Compound	Space group	Case	Method	Result
LiGdHg16Be2Se20	P1	(210) surface	r2SCAN+rVV10	specific surface energy 0.36 J m-2
monoclinic Ag₂Ga₃AlO₆(OH)₂	Pm	-	DFT-r2SCAN	cell volume per atom 10.1 Å³ per atom